formula & system & theory & remark & result \\
\hline
amorphous In-Ga mixed oxide with a molar In-to-Ga ratio of 3:1 & O atom (bonded to 2 In and 2 Ga; 3.92 Å from the defect) at an O vacancy holding two H (charge +2; as one H on metal and a hydroxyl; the missing O was bonded to 3 In and 1 Ga; nearest metals Ga at 2.0 Å, In at 2.1 Å, In at 2.2 Å, In at 2.4 Å and In at 3.6 Å) & HSE06 on r2SCAN geometries & such values missed their lab check; a learned potential made the glass & ¹⁷O quadrupole coupling constant (C_Q) 1.01 MHz \\
aqueous cleavage of the Si-O bond of Si(OSiH3)2(O⁻)-OSiH3 (a cluster model of SiO2 in an alkali) by HF & associative pathway, 3 additional explicit waters, etchant concentration 1 mol/L & ωB97M-V/SMD//B3LYP-D4 & this method missed its lab check & ΔG‡ at 25 °C (maximum rise in G from the reactants or any prior minimum) 50.2 kJ mol⁻¹; log10 of the reaction rate per bond in 1/s from the Eyring equation at 25 °C with 1 M etchant 4.0; log_10 of the second-order transition-state theory rate constant per bond in M⁻¹ s⁻¹ (25 °C, dilute limit) 9.6 \\